Simulation summary

According to HSE06, an adatom of Ti on free-standing puckered monolayer SnSe (remark: the same atoms are lower as another defect; not checked against measurements) has a formation energy in the 0 charge state from hcp Ti of 1.53 eV. At the HSE06 level, Nb on Mo's site beside F on S's site in free-standing monolayer 2H-MoS2 (remark: not checked against measurements) shows a formation energy when neutral (from bcc Nb, F2 gas, bcc Mo and α-S) of -2.41 eV. According to r2SCAN+rVV10, Si_Ge in free-standing puckered monolayer GeSe (remark: not checked against measurements) has a formation energy when neutral (from diamond-structure Si and diamond-structure Ge) of 0.49 eV. According to rev-vdW-DF2, substrate-free 1L-GaSe with one adsorbed In atom (remark: a carrier spreads over the cell; not checked against measurements) has a neutral-state formation energy with the In chemical potential set to elemental solid In of 1.30 eV. According to r2SCAN+rVV10, freestanding monolayer 2H-MoTe₂ with NH₂ at the Te site (remark: not checked against measurements) has a formation energy when neutral (from N2 gas, H2 gas and solid Te) of 0.41 eV. According to HSE06, Sc_Se point defect in suspended monolayer 2H-WSe₂ (remark: not checked against measurements) has a ΔHf of the neutral defect vs. hcp Sc and solid Se of 2.23 eV. At the rev-vdW-DF2 level, F on Te's site in free-standing monolayer GaTe (remark: a lower bound, as the guest's own compounds aren't counted; not checked against measurements) shows a formation energy of the neutral defect under Ga-rich conditions, with μ_F referenced to F₂ gas of -2.09 eV and a formation energy of the neutral defect under Te-rich conditions, with μ_F referenced to F₂ gas of -1.52 eV. At the r2SCAN+rVV10 level, Ge adatom on a freestanding 2H-MoSe₂ monolayer (remark: not checked against measurements) shows a formation energy when neutral (from diamond-structure Ge) of 2.82 eV.